1. P21/c ZrO2 with 6.25% of the cations replaced by La, charge-balanced by O vacancies at 1.56% site concentration, no applied stress, one SQS realization with cell contents Zr30La2O63: r2SCAN+rVV10 monoclinic angle 98.5 degrees, volume per cation site 35.53 Å³
2. the third transition state in the aqueous cleavage of the Ge-Ge bond of Ge(SiH3)2(OH)-GeH3 (a cluster model of SiGe) by water, 3 further explicit waters, in pure water, associative path; at this point: H transfer: ωB97M-V/SMD//B3LYP-D4 intrinsic atomic orbital charge on the central Ge 0.81 e, intrinsic atomic orbital charge on the leaving Ge -0.33 e
3. gas-phase reaction BiH2(OSiMe3) → BiH + SiMe3(OH): CCSD(T)//PBE0-D3(BJ) (remark: not checked against measurements; spin-orbit coupling is treated only roughly) reaction enthalpy at 298 K 8.8 kJ/mol
4. Si(111) with a monolayer of hydrogen (one H bound to each top Si), reaction Si-H* + GaMe3 → Si-GaMe2* + CH4 (ligand exchange on a hydrogen-ended surface), calculated in a cell of 1.15 square nanometers: r2SCAN+rVV10 (remark: its k-points omit Γ, so the gap may be too wide) theoretical gap of the thin slab with its surface states (before the step) 1.43 eV, theoretical gap of the thin slab with its surface states (at the transition state) 1.43 eV, theoretical gap of the thin slab with its surface states (after the step, with any gaseous product gone) 1.42 eV
5. α-Ga2O3, P interstitial defect, chemical potentials referenced to the elemental phases: hybrid DFT (HSE06) (remark: a lower state may be missing; an unsure finite-size correction; not checked against measurements) formation energy with Fermi level in mid gap 0.34 eV, most stable charge with Fermi level in mid gap 5 e, formation energy with Fermi level at valence band top (charge +5) -11.26 eV
6. bare (100)-oriented TiN relative to amorphous Si3N4 with surface group densities of 4.3 nm⁻² for NH2 and 4.3 nm⁻² for NH, initial uptake of bis(cyclopentadienyl)ruthenium after the inhibitor trimethoxy(propyl)silane (100 Pa; a full layer wherever it stays), partial pressure of the precursor: 10 Pa: transition-state theory on optB88-vdW//r2SCAN+rVV10 (no better than guessing on published processes) (remark: r2SCAN+rVV10 missed its lab check on sticking probabilities; first steps on ideal surfaces, not a film's selectivity; one patch of a glass that a learned potential made; the slab has a lower form; this approach missed its lab check on selectivity) log10 of the uptake rate on TiN(100) over that on Si3N4 (150 °C) -0.3
7. periclase (MgO), missing Mg atom, charge +2, spin 2, about D4h symmetry, nucleus: O with 5 Mg at 2.07 to 2.10 Å, 3.0 Å from the atom with the most spin, mean of 2 alike: hybrid DFT (HSE06) (remark: HSE06, which gave the structure, may spread the hole too far) net p spin on the atom (in its PAW sphere) 0.194 electrons
8. a single Rh adatom at a B step (with a triangular microfacet), with Ti in every second site of its edge, of Rh(111): DFT-PBEsol (remark: the adatom is metastable, as it's lower once it enters or rearranges the surface; the added element's arrangement is assumed) distance to the nearest Ti atom (at the step's foot) 2.37 Å, Bader charge (at the step's foot) -0.28 e, magnitude of its Hirshfeld spin moment (at the step's foot) 0.00 μB
9. free-standing (101) slab of tetragonal (P42/nmc) ZrO2 with 5 cation layers, orientation given for a 3.6 × 3.6 × 5.2 Å bulk cell, each surface carrying 1 adsorbed HF per 45 Å²: r2SCAN+rVV10 (remark: not checked against measurements) mean cation Bader charge in cation layer 1 (counted from the surface, mean of both faces) 2.68 e, mean cation Bader charge in cation layer 2 (counted from the surface, mean of both faces) 2.69 e, mean cation Bader charge in cation layer 3 (counted from the surface, mean of both faces) 2.69 e
10. a-HfO2 between two TiN(001) contacts (5.2 extra O/nm²), Hf atom (bonded to 6 O at 2.00 to 2.31 Å and 1 F at 2.08 Å; bonded to the added F; 3.2 Å into the amorphous HfO2 from the electrode's outer plane) at interstitial F (2.5 Å into the amorphous HfO2 from the electrode's outer plane) in a stack: r2SCAN ΔSCF (remark: atoms' shifts narrowly missed their lab check; one small model of the interface; the stack has a lower, rebuilt form; includes a wider rearrangement of the stack; atoms move off their sites; the shift's zero is unsure by a few tenths of an eV; the frozen core made Hf's shifts 21% too large in test molecules) core-level Hf 4f binding-energy shift (relative to the mean line 3 to 5.5 Å from the metal in the amorphous HfO2 without the defect) -0.11 eV
11. aqueous conversion of [Cu(C5H7O2)(OH)]⁻ (T-shaped, singlet, ligand bound by 2 carbonyl O) to [Cu(C5H7O2)(OH)]⁻ (linear, singlet, ligand bound by 1 carbonyl O), ligand, in any protonation state: acetylacetonate: r2SCAN-D4/SMD//B3LYP-D4 with no outer waters (remark: not checked against measurements) standard Gibbs energy change at 25 °C 4.9 kJ/mol
12. lone Cu ad-atom on Al(111): DFT-PBEsol (remark: the same calculation in r2SCAN+rVV10 missed its lab check on barriers) hopping diffusion barrier in the easiest direction 0.018 eV, barrier for exchange with a surface atom 0.462 eV
13. e + CHClBr2 → Br + CHClBr+ + 2e (dissociative ionization, gas phase): B2GP-PLYP-D3(BJ)//ωB97X-D3(BJ) (remark: this method's mean absolute error is over its lab check's limit) thermochemical threshold energy at 0 K 10.59 eV
14. Cr + Mn system (two neutral atoms in free space), lowest-energy state found, separate α and β spatial orbitals: scalar-relativistic r2SCAN (remark: spin-contaminated, so the true ground state's may differ) net number of unpaired spins (2.2 Å apart) 1
15. single Mn atom on free-standing graphene with a six-atom vacancy (one ring removed) whose 6 edge atoms are each terminated by one F: rev-vdW-DF2 on r2SCAN+rVV10 geometries (remark: the same calculation in r2SCAN+rVV10 missed its lab check; a lower state that displaces an atom of the sheet isn't counted) binding energy (at its deepest site, against the free atom, positive if bound) 0.49 eV, energy relative to an adatom on the pristine sheet (at its deepest site) -0.29 eV
16. an adlayer of CN on Al-terminated γ-TiAl(110), 1.37 nm² cell: r2SCAN+rVV10//rev-vdW-DF2 (remark: not checked against measurements; the surface itself rearranges; lies above a mixture of thinner and denser layers in rev-vdW-DF2; the slab's lower magnetic state isn't used) mean formation energy per adsorbate (5.8 per nm², against CH4(g), NH3(g) and H2(g)) 1.66 eV, mean formation energy per adsorbate (7.3 per nm², against CH4(g), NH3(g) and H2(g)) 1.65 eV